DFT results

| crystal | symmetry | system | theory | remark | result |
|---|---|---|---|---|---|
| Cs<sub>2</sub>Po<sub>5</sub> (001) | C2/m | thickness t = 5.3 Å | HSEsol | - | electron affinity χ 2.56 eV |
| Mg2MnCl6 | - | neutral Mg-on-Cl antisite (next to 2 Mg and 1 Mn) in a sheet, 27-atom cell | r2SCAN+rVV10 | doubtful | electron affinity χ 3.77 eV |
| CuGaO<sub>8</sub>Sn<sub>3</sub> | Cm | neutral missing oxygen atom (v<sub>O</sub>) (site 4 of 6), 26-atom host supercell | r²SCAN | - | density of electronic states g(E) within roughly 0.4 eV on either side of the Fermi level 0.211 states/eV per atom |
| Au<sub>3</sub>Cu | - | (0001) thin film, approximately 12 Å in thickness, {0001}-oriented in the parent hexagonal frame, zinc in place of the outermost gold | PBEsol | - | ⟨d<sub>NN</sub>⟩ 2.700 Å; thickness between the outermost atoms 9.139 Å; substituent–host NN distance in the slab 2.737 Å |